initially bare GaN(10-10) after substitution of 2.0 N per nm², each by 3 Br, reaction N(surface) + 3 HBr(g) → 3 Br(surface) + NH3(g), 0.99 nm^2 surface supercell by r2SCAN+rVV10 (remark: not checked against measurements) => average reaction energy from zero to this coverage -4.56 eV, average reaction energy from 1.0 per nm² to this coverage -4.36 eV
hydroxylated (-111)-oriented monoclinic HfO2 surface with 2.3 × 10¹⁴ terminal and 2.3 × 10¹⁴ bridging OH per cm², band of the twist of CH2 bonded to two C (mixed with the twist of CH2 bonded to C and Si; one mode per cell) at the reacting site after the step O-H* + Si(nPr)Cl3 → O-Si(nPr)Cl2* + HCl, supercell cross-section 1.3 nm² by DFT (PBEsol) (remark: not checked against measurements; the product may have lower forms; rough, from few k-points) => infrared intensity per cell, sum of the two in-plane polarizations 1.6 km/mol
H3O⁺-mediated Si–N bond hydrolysis in SiF3–N(CH3)SiH3 (SiCN cluster model) in aqueous solution, 3 additional explicit water molecules, 1 M etchant, associative mechanism by PBE0-D3(BJ)/SMD//B3LYP-D4 (remark: this method missed its lab check; no saddle was found, so a constrained structure stands in for it) => ΔG_TS1 relative to the sum of the isolated reactants (Si–O bond making, T = 25 °C) 60.2 kJ/mol, ΔG(TS4) vs. separated reactants (Si–N cleavage, 25 °C) 23.5 kJ/mol
(001)Si/SiO2 structure (model no. 3), Si atom (bonded to 1 H at 1.51 Å and 3 Si at 2.35 Å; bonded to the added H; 5.0 Å into the Si from the interface) at a Si vacancy with added 3 H (charge -1; 3.3 Å into the Si from the interface) in a stack by hybrid DFT (HSE06) (remark: one small model of the interface) => Si IAO charge (ground state) 0.07 e
TiN [#225], vacancy-mediated migration of gallium, substituting for N, as a complex with a vacant N site by RPBE on r2SCAN geometries (remark: the same calculation in r2SCAN missed its lab check) => activation energy of diffusion at a fixed vacancy concentration 2.52 eV
F at the Ta-terminated Cu(111)/B1-TaN(111) coincidence interface, interfacial solute density of one atom per 0.72 nm², 13:9 surface cells in coincidence at 13.9°, TaN side strained by -2.3% and -2.3% by DFT (r2SCAN) (remark: this method missed its lab check; an idealized interface, with no sites tried inside the TaN; the partner has distorted; the conductor would break within itself first) => effect of solute on work of separation, per solute atom, Rice-Wang (positive = cohesion-enhancing, negative = embrittling), TaN-side fracture surface carrying the solute -2.89 eV, change in work of separation per unit area, solute on the TaN fracture surface -0.64 J/m²
bare Ir(111), ordered monolayer of the phosphonic acid C2H7O3P (R-PO(OH)2 → RPO3H* + ½ H2, R = ethyl), 3.93 molecules per nm², 1 per cell by rev-vdW-DF2 (remark: not checked against measurements) => work function of the bare surface 5.78 eV
amorphous phase of LaAlO3, reaction La-O + HBr → La-Br + H-O of one molecule with one La-O bond, one site picked for a low TS, d(La–O) = 2.45 Å, CN(attacked La) = 7 O, CN(leaving O) = 1 Al + 2 La, angles to the bond at O = 96°, 122° by PBE0-D3(BJ) on r2SCAN+rVV10 geometries (remark: a learned potential made the glass; the molecule falls apart with no barrier; the attacked bond doesn't fully break) => computed Γ-point band gap of the product supercell 5.94 eV